NdNiSn in Pnma by DFT (r2SCAN) -> absorptive part of the interband relative permittivity at 0.5 eV 36, absorptive part of the interband relative permittivity at 0.75 eV 23, absorptive part of the interband relative permittivity at 1 eV 24, absorptive part of the interband relative permittivity at 1.25 eV 21, absorptive part of the interband relative permittivity at 1.5 eV 17, absorptive part of the interband relative permittivity at 2 eV 14